Computed values

| Crystal | Functional | Remark | Eth (thermochemical, 0 K) [eV] |
|---|---|---|---|
| gas-phase dissociative electron attachment e⁻ + Ti(NMe2)(OH)3 → Ti(OH)3⁻ + NMe2 | ωB97M-V//ωB97X-D3(BJ) | not checked against measurements | 2.67 |